formula & symmetry & functional & result \\
\hline
CrVO$_2$F & Cc, no. 9 & r²SCAN+rVV10 & maximum local moment m$_{max}$ 2.56 μB; μ$_{0M}$ 0.17 T; ferromagnetic stabilization energy relative to the lowest competing magnetic order -46 meV per magnetic atom \\
Tl$_3$MoBr$_5$ & C2/m, no. 12 & r²SCAN+U & maximum local moment m$_{max}$ 2.89 μB; μ$_{0M}$ 0.00 T; ferromagnetic stabilization energy relative to the lowest competing magnetic order -44 meV per magnetic atom \\
ScNi5 & P6/mmm & DFT (PBE) & maximum local moment m$_{max}$ 0.39 μB; μ$_{0M}$ 0.22 T; absolute DOS spin polarization at E$_F$ 33 %; ferromagnetic stabilization energy relative to the lowest competing magnetic order 6 meV per magnetic atom \\
KVBr3 & P63/mmc & r2SCAN meta-GGA & maximum local moment m$_{max}$ 2.49 μB; μ$_{0M}$ 0.00 T; ferromagnetic stabilization energy relative to the lowest competing magnetic order -117 meV per magnetic atom \\